| Formula | Symmetry | Case | Theory | Remark | Result |
|---|---|---|---|---|---|
| triclinic InGa3Al3Sb7 | P1, No. 1 | neutral V_{Sb} (site 4 of 7), supercell size: 28 atoms | AM05 | - | calculated gap between filled and empty levels 0.000 eV |
| RbMgBO3 | P213 | neutral Rb vacancy, 24-atom cell | DD-RSH-CAM | - | calculated gap between filled and empty levels 0.000 eV; net spin moment of the cell 1 μB; largest spin moment on one atom 0.209 μB |
| rhombohedral Bi2FeAlO6 | R-3, No. 148 | Co_{Fe}, site fraction 1/4 | DFT-PBEsol | not the ground state | calculated gap between filled and empty levels 0.050 eV |
| laitakarite (Bi4Se3) | - | W_{Bi} (3-fold site), site fraction 1/16 | r2SCAN+rVV10 | - | calculated gap between filled and empty levels 0.000 eV |
| monoclinic MgHg6Te7 | Cm, No. 8 | As_{Te} (site 7 of 7), site fraction 1/21 | vdW-DF-cx | - | calculated gap between filled and empty levels 0.000 eV |
| SrV3O7 | Pmmn | Fe substituting for V (10-fold site), 8.33% Fe | DFT-r2SCAN | - | calculated gap between filled and empty levels 0.128 eV |
| tetragonal BaTi2Nb2O6 | P4/mmm, No. 123 | neutral V_{O} (3-fold site), supercell size: 33 atoms | BEEF-vdW | - | calculated gap between filled and empty levels 0.000 eV |
| orthorhombic Pb4S3Se | Pmmm, No. 47 | neutral Pb_{i}, supercell size: 32 atoms | DD-r2SCANH | doubtful: the k-mesh, or the interpolation on it, may be too coarse | calculated gap between filled and empty levels 0.119 eV |
| chalcopyrite ZnSiP2 | I-42d | Pt substituting for Zn, 1 in 8 | optB88-vdW | - | calculated gap between filled and empty levels 0.000 eV |
| monoclinic Mg3WO6 | P21/c, No. 14 | vanadium on the W site, site fraction 1/4 | DSH | doubtful: the k-mesh, or the interpolation on it, may be too coarse | calculated gap between filled and empty levels 1.090 eV |
| 2H-tungsten(IV) telluride | P63/mmc, No. 194 | As_{W}, site fraction 1/8 | HISS | - | calculated gap between filled and empty levels 0.000 eV |
| orthorhombic HfPtGe | Pnma, No. 62 | As_{Ge}, site fraction 1/8 | DFT-HSE06 | - | calculated gap between filled and empty levels 0.000 eV |
| triclinic Ga3AlN2P2 | P1, No. 1 | neutral Al_{P} (site 3 of 4), supercell size: 32 atoms | DFT-r2SCAN | - | calculated gap between filled and empty levels 0.000 eV |
| orthorhombic Ti4Pt3NiGe4 | Amm2, No. 38 | neutral V_{Ge} (next to 4 Pt), supercell size: 24 atoms | AM05 | - | calculated gap between filled and empty levels 0.000 eV |
| Nb2AsP | Pc | - | HLE16 | doubtful: the k-points may have missed a band edge, or a crossing of bands | calculated gap between filled and empty levels 0.056 eV |
| monoclinic Hf2SnSSe5 | Cm, No. 8 | Bi_{Se} (site 3 of 3), site fraction 1/30 | rVV10 | - | calculated gap between filled and empty levels 0.000 eV |